formula; theory; Cd-N distance (centre to ligand) [Å]; intrinsic atomic orbital charge on the central Cd [e]; Bader charge on the central Cd [e]
gaseous Cd(NH2)2; PBE0-D3(BJ); 2.005; 1.26; 0.98